The initial uptake of bis(ethylbenzene)molybdenum after the inhibitor ethanol (100 Pa; a layer with a one-molecule gap in each cell wherever it stays) on bare TiN(100) vs. a-SiO2, σ(OH) = 4.1 nm⁻² (partial pressure of the precursor: 10 Pa) was studied in transition-state theory on rev-vdW-DF2//r2SCAN+rVV10 (no better than guessing on published processes) (remark: this method missed its lab check on sticking probabilities; first steps on ideal surfaces, not a film's selectivity; one patch of a glass that a learned potential made; the limits are for a further step that takes 1 s or no time; the slab has a lower form; this approach missed its lab check on selectivity; uptake on SiO2 is rough; uptake on TiN(100) is rough), where its lower limit of log10 of the uptake rate on TiN(100) over that on SiO2 (150 °C) equals -22.3, its lower limit of log10 of the uptake rate on TiN(100) over that on SiO2 (250 °C) equals -18.0, its lower limit of log10 of the uptake rate on TiN(100) over that on SiO2 (350 °C) equals -15.1, its upper limit of log10 of the uptake rate on TiN(100) over that on SiO2 (150 °C) equals -19.9, its upper limit of log10 of the uptake rate on TiN(100) over that on SiO2 (250 °C) equals -13.5 and its upper limit of log10 of the uptake rate on TiN(100) over that on SiO2 (350 °C) equals -9.1.